Computed values

* F diffusion along the coincidence interface between Rh (111) and the (0001) face of β-Si₃N₄, surface cell ratio 25:3, misorientation 30°, ε1 = 2% and ε2 = 2% in Si₃N₄: r2SCAN meta-GGA (remark: this method missed its lab check; an idealized interface) energy of the substitutional F above the most stable state of F there 0.00 eV, energy of the pair of substitutional F and a vacancy on Rh sites above the most stable state of F there 0.03 eV
* F diffusion along the coincidence interface of Rh(111) with TiN(001), surface cell ratio 16:11, misorientation 4.3°, ε1 = 2.4% and ε2 = -0.8% in TiN: r2SCAN meta-GGA (remark: this method missed its lab check; an idealized interface) energy of the substitutional F above the most stable state of F there 0.00 eV, energy of the pair of substitutional F and a vacancy on Rh sites above the most stable state of F there 0.57 eV, energy of the interstitial F above the most stable state of F there 1.31 eV